Compound & Space group & Case & Theory & Remark & Surface energy per unit area [J m-2] \\
\hline
HfWSi₂C₄(11-20) slab & P3m1 & 8.0 Å thick layer & r2SCAN & - & 1.63 \\
YScAl₂N₄(11-20) slab & R3m & 4.7 Å thick layer & PBEsol & doubtful: the cell isn't fully relaxed & 2.42 \\
LiRuO3 & Pnma & (001) surface, 10.0 Å film & PBEsol & - & 1.08 \\
DyOF(0001) slab & R-3m & 6.3 Å thick layer & PBEsol & - & 1.14 \\